Compound & Symmetry & System & Theory & Calculated E$_g$ [eV] \\
\hline
GeBiSb$_3$Te$_7$ & P3m1 & (0001) plane strained biaxially by +3%, remaining dimensions unchanged & rev-vdW-DF2 & 0.18 \\